| Compound | Case | Theory | Remark | Result |
|---|---|---|---|---|
| InGaZnO₄ (amorphous, low density, 4.75 g/cm³) | In atom (with a share of the trapped electrons; neighbours O at 2.17 and 2.22 Å; nearest metal Zn at 3.21 Å; 3.54 Å from the defect) at interstitial H (charge -1; as a hydroxyl; nearest metals Ga at 2.4 Å, Ga at 2.5 Å, Zn at 2.5 Å, Zn at 3.2 Å and In at 3.4 Å) | DFT (r2SCAN) | such values missed their lab check, which had only other elements; a learned potential made the glass; metals trap two of the electrons, and in HSE06 such forms are almost never as stable as charge +1; includes a lasting rearrangement of the glass | ¹¹⁵In nuclear quadrupole coupling constant (C_Q) -411 MHz; asymmetry parameter η of the electric field gradient tensor 0.88 |
| amorphous In-Ga-Zn-O (In:Ga:Zn = 2:1:3) | In atom (bonded to 5 O; 3.54 Å from the defect) at an O vacancy holding one H (charge -1; as H on metal; the missing O was bonded to 1 In, 1 Ga and 2 Zn; nearest metals In at 1.9 Å, Ga at 1.9 Å, Zn at 2.4 Å, Zn at 2.4 Å and Zn at 3.4 Å) | DFT (r2SCAN) | such values missed their lab check, which had only other elements; a learned potential made the glass; it may ionize in a larger cell; metals trap two of the electrons, and in HSE06 such forms are almost never as stable as charge +1 | ¹¹⁵In nuclear quadrupole coupling constant (C_Q) -299 MHz; asymmetry parameter η of the electric field gradient tensor 0.88 |
| amorphous In-Ga-Zn-O (In:Ga:Zn = 5:1:3) | In atom (bonded to 5 O at 2.02 to 2.21 Å), non-defective cell, melt-quench realization 2 | HSE06 on r2SCAN geometries | such values missed their lab check, which had only other elements; a learned potential made the glass; the sign means little, as η is near 1 | ¹¹⁵In nuclear quadrupole coupling constant (C_Q) -185 MHz |
| amorphous In-Ga oxide (In:Ga = 1:1) | In atom (bonded to 6 O; 2.85 Å from the defect) at interstitial H (charge +1; as a hydroxyl; nearest metals In at 2.7 Å, Ga at 2.7 Å, In at 2.7 Å, Ga at 2.8 Å and In at 2.9 Å) | DFT (r2SCAN) | such values missed their lab check, which had only other elements; a learned potential made the glass; includes a lasting rearrangement of the glass | ¹¹⁵In nuclear quadrupole coupling constant (C_Q) 198 MHz; asymmetry parameter η of the electric field gradient tensor 0.75 |
| amorphous In-Ga-Zn-O (In:Ga:Zn = 2:1:1) | In atom (bonded to 5 O; 3.98 Å from the defect) at an O vacancy holding one H (charge +1; as H on metal; the missing O was bonded to 3 In and 1 Zn; nearest metals Zn at 1.9 Å, In at 2.1 Å, In at 2.5 Å, In at 2.6 Å and Zn at 3.5 Å) | LAK on r2SCAN geometries | such values missed their lab check, which had only other elements; a learned potential made the glass | ¹¹⁵In nuclear quadrupole coupling constant (C_Q) -167 MHz |
| amorphous In2O3 | In atom (bonded to 6 O; 3.79 Å from the defect) at an O vacancy holding two H (charge 0; as two H on metals; the missing O was bonded to 4 In; nearest metals In at 2.0 Å, In at 2.2 Å, In at 2.3 Å, In at 2.6 Å and In at 3.7 Å) | HSE06 on r2SCAN geometries | such values missed their lab check, which had only other elements; a learned potential made the glass | ¹¹⁵In nuclear quadrupole coupling constant (C_Q) 192 MHz |
| amorphous In-Ga-Zn-O (In:Ga:Zn = 10:1:1) | In atom (bonded to 6 O; 3.31 Å from the defect) at an O vacancy holding two H (charge 0; as two H on metals; the missing O was bonded to 4 In; nearest metals In at 2.1 Å, In at 2.2 Å, In at 2.3 Å, In at 2.3 Å and In at 3.4 Å) | LAK on r2SCAN geometries | such values missed their lab check, which had only other elements; a learned potential made the glass; the sign means little, as η is near 1 | ¹¹⁵In nuclear quadrupole coupling constant (C_Q) 130 MHz |
| amorphous InZnO_x (In/Zn = 1/3) | In atom (bonded to 5 O and 1 H; to 6 O without the defect; 2.08 Å from the defect) at an O vacancy holding two H (charge 0; as two H on metals; the missing O was bonded to 3 In and 1 Zn; nearest metals In at 2.1 Å, Zn at 2.1 Å, In at 2.2 Å, In at 2.6 Å and Zn at 2.9 Å) | LAK on r2SCAN geometries | such values missed their lab check, which had only other elements; a learned potential made the glass | ¹¹⁵In nuclear quadrupole coupling constant (C_Q) 207 MHz |
| amorphous In-Ga-Zn-O (In:Ga:Zn = 4:2:3) | In atom (with a share of the trapped electrons; neighbours O at 2.16, 2.18, 2.25 and 2.38 Å; nearest metal Zn at 2.70 Å; 5.1 Å from the defect) at interstitial H (charge -1; as a hydroxyl; nearest metals In at 2.4 Å, In at 2.5 Å, Ga at 2.9 Å, Ga at 2.9 Å and In at 3.1 Å) | LAK on r2SCAN geometries | such values missed their lab check, which had only other elements; a learned potential made the glass; it may ionize in a larger cell; metals trap two of the electrons, and in HSE06 such forms are almost never as stable as charge +1; includes a lasting rearrangement of the glass | ¹¹⁵In nuclear quadrupole coupling constant (C_Q) -214 MHz; asymmetry parameter η of the electric field gradient tensor 0.20 |
| amorphous In-Zn oxide (In:Zn = 2:1) | In atom (bonded to 6 O at 2.09 to 2.57 Å), defect-free, quenched sample 2 | DFT (r2SCAN) | such values missed their lab check, which had only other elements; a learned potential made the glass | ¹¹⁵In nuclear quadrupole coupling constant (C_Q) -185 MHz; asymmetry parameter η of the electric field gradient tensor 0.60 |
| amorphous InGaO_x (In/Ga = 3/1) | In atom (bonded to 5 O; to 6 O without the defect; 3.42 Å from the defect) at an O vacancy (charge +2; the missing O was bonded to 4 In; nearest metals In at 2.0 Å, In at 2.2 Å, In at 2.3 Å, In at 3.0 Å and Ga at 3.2 Å) | HSE06 on r2SCAN geometries | such values missed their lab check, which had only other elements; a learned potential made the glass | ¹¹⁵In nuclear quadrupole coupling constant (C_Q) 171 MHz |
| amorphous In-Ga-Zn oxide (In:Ga:Zn = 3:1:2) | In atom (bonded to 6 O at 2.14 to 2.29 Å), defect-free, quenched sample 4 | LAK on r2SCAN geometries | such values missed their lab check, which had only other elements; a learned potential made the glass | ¹¹⁵In nuclear quadrupole coupling constant (C_Q) 163 MHz |
| amorphous In-Ga-Zn oxide (In:Ga:Zn = 4:1:1) | In atom (bonded to 6 O at 2.09 to 2.40 Å), defect-free, quenched sample 4 | r2SCAN with semicore states | such values missed their lab check, which had only other elements; a learned potential made the glass | ¹¹⁵In nuclear quadrupole coupling constant (C_Q) -226 MHz |
| amorphous In-Ga-Zn-O (In:Ga:Zn = 2:1:2) | In atom (bonded to 6 O; to 5 O without the defect; 2.50 Å from the defect) at interstitial H (charge -1; as a hydroxyl; nearest metals Zn at 2.3 Å, In at 2.5 Å, Zn at 2.5 Å, In at 2.6 Å and Ga at 2.7 Å) | HSE06 on r2SCAN geometries | such values missed their lab check, which had only other elements; a learned potential made the glass; it may ionize in a larger cell; metals trap two of the electrons, and in HSE06 such forms are almost never as stable as charge +1; includes a lasting rearrangement of the glass; the sign means little, as η is near 1 | ¹¹⁵In nuclear quadrupole coupling constant (C_Q) 162 MHz |
| amorphous In-Ga-Zn oxide (In:Ga:Zn = 2:2:1) | In atom (bonded to 6 O at 2.10 to 2.50 Å), defect-free, quenched sample 8 | LAK on r2SCAN geometries | such values missed their lab check, which had only other elements; a learned potential made the glass | ¹¹⁵In nuclear quadrupole coupling constant (C_Q) 185 MHz |
| amorphous InZnO_x (In/Zn = 1/1) | In atom (bonded to 6 O at 2.12 to 2.57 Å), non-defective cell, melt-quench realization 3 | DFT (r2SCAN) | such values missed their lab check, which had only other elements; a learned potential made the glass | ¹¹⁵In nuclear quadrupole coupling constant (C_Q) -218 MHz; asymmetry parameter η of the electric field gradient tensor 0.84 |
| amorphous In-Ga-Zn-O (In:Ga:Zn = 3:1:1) | In atom (bonded to 6 O at 2.10 to 2.35 Å), non-defective cell, melt-quench realization 2 | DFT (r2SCAN) | such values missed their lab check, which had only other elements; a learned potential made the glass | ¹¹⁵In nuclear quadrupole coupling constant (C_Q) -265 MHz; asymmetry parameter η of the electric field gradient tensor 0.56 |
| amorphous In-Ga-Zn-O (In:Ga:Zn = 3:2:1) | In atom (bonded to 6 O at 2.03 to 2.61 Å), non-defective cell, melt-quench realization 1 | LAK on r2SCAN geometries | such values missed their lab check, which had only other elements; a learned potential made the glass | ¹¹⁵In nuclear quadrupole coupling constant (C_Q) -347 MHz |